Simulation summary

Compound & Symmetry & System & Method & CBM depth below vacuum [eV] \\
\hline
Mg3Nb2O8 & C2/m & (20-1) surface, ending in O over Nb, from the bulk band edges & DFT (r2SCAN) & 4.28 \\
Ba(N$_3$)Cl(011) surface & P2$_1$/m & top layer 3 N, then Cl, from the bulk band edges & hybrid DFT (HSE06) & 1.91 \\